When Ta substituting for Ir at the Σ3 (112)[1$\bar{1}$0] symmetric tilt grain boundary in IrAl with the CsCl structure (substituting on the most compressed Ir site, one solute atom per 0.88 nm²) is calculated with r2SCAN (remark: not checked against measurements), the impurity segregation energy with respect to a substitutional lattice site in bulk IrAl (negative if bound) is -0.16 eV.